DFT results

crystal, symmetry, functional, volume per atom [Å3/atom]
Ag5In3Bi4, Pmm2, PET-OMat-S (machine-learned potential), 26
CoNi4Si10, "Immm, #71", PBEsol, 13
Hf2ZrNb2N5, "I4mm, #107", PBE, 11
NaCuCl2, P4/mmm, AM05, 19